Task: estimate the r²SCAN result for monoclinic Sr2CaWO6.
Answer: field gradient Vzz (Sr) -4.49 ×10²¹ V/m², field gradient's asymmetry (Sr) 0.18, quadrupole coupling size (Sr) 33.1 MHz, highest NQR line (Sr) 5.50 MHz, field gradient Vzz (Ca) 0.60 ×10²¹ V/m² and field gradient's asymmetry (Ca) 0.69

Q: What does r²SCAN+rVV10 give for ordered Mg0.25Cd0.75Te (I-42m)?
A: The field gradient Vzz (Mg) is 0.00 ×10²¹ V/m², the field gradient Vzz (Te) is -9.32 ×10²¹ V/m² and the field gradient's asymmetry (Te) is 0.01.